Computed values

When ordered Y2Hf0.5Zr0.5N3 in C2/m, No. 12 ((001)-plane biaxial strain: -1.2%) is calculated with PET-MAD-S 1.6 (machine-learned potential), the lowest optical phonon at the zone centre (negative if imaginary) is 118.8 cm⁻¹.
When CoHfMnRh in F-43m, No. 216 is calculated with hybrid DFT (HSE06), the lowest optical phonon at the zone centre (negative if imaginary) is 167.0 cm⁻¹.
We ran DFT-PBEsol on O3Pb2 in P21/c, No. 14 (external pressure of 8 GPa) and found that its lowest optical phonon at the zone centre (negative if imaginary) is 46.45 cm⁻¹.
When BaSrZn in F-43m, No. 216 is calculated with AM05, the lowest optical phonon at the zone centre (negative if imaginary) is 89.20 cm⁻¹.
When CaF6Te in C2/m, No. 12 is calculated with hybrid DFT (HSE06), the lowest optical phonon at the zone centre (negative if imaginary) is 21.66 cm⁻¹.
We ran DFT-PBEsol on BiGaPt2Zr2 in I-42d, No. 122 and found that its lowest optical phonon at the zone centre (negative if imaginary) is 81.91 cm⁻¹.
When SrCaHg2Sn2 in P3m1 is calculated with PET-OMAD-S (machine-learned potential), the lowest optical phonon at the zone centre (negative if imaginary) is 55.66 cm⁻¹.
We ran AM05 on MgO2 in Pa-3 (-1.5% uniaxial strain along [001]) and found that its lowest optical phonon at the zone centre (negative if imaginary) is 217.6 cm⁻¹.
We ran DFT-PBEsol on BaO6PbS in P312, No. 149 (in the unit cell of RaPbSO6) and found that its lowest optical phonon at the zone centre (negative if imaginary) is 80.59 cm⁻¹.
When Ag2MgS4Sn in P-42m, No. 111 (under biaxial strain of -3% in the (001) plane, other dimensions fixed) is calculated with DFT-PBEsol, the lowest optical phonon at the zone centre (negative if imaginary) is -26.24 cm⁻¹.
We ran DFT-PBEsol on BaPd2Sn2 in C2/m, No. 12 (+0.8% [100] uniaxial strain) and found that its lowest optical phonon at the zone centre (negative if imaginary) is 54.80 cm⁻¹.
We ran DFT-PBEsol on Al2Pd in Fm-3m, No. 225 ((001)-plane biaxial strain: +1.2%) and found that its lowest optical phonon at the zone centre (negative if imaginary) is 235.7 cm⁻¹.
We ran DFT-PBEsol on Al2BeSeTe3 in P1, No. 1 (-3% [100] uniaxial strain) and found that its lowest optical phonon at the zone centre (negative if imaginary) is 71.10 cm⁻¹, its mean electronic relative permittivity is 8.082 and its long-wavelength refractive index (mean over directions) is 2.843.
When NOSe2 in P-1, No. 2 is calculated with HSE06+D3(BJ), the lowest optical phonon at the zone centre (negative if imaginary) is 37.68 cm⁻¹.
We ran DFT-PBEsol on Pb5Rh4Sn3 in P-43m, No. 215 (uniaxial ε_[110] = +2.4%, ε⊥ = 0) and found that its lowest optical phonon at the zone centre (negative if imaginary) is 43.27 cm⁻¹.
When AuO2Y2 in I4/mmm, No. 139 is calculated with MACE-MPA-0 (machine-learned potential), the lowest optical phonon at the zone centre (negative if imaginary) is 29.77 cm⁻¹.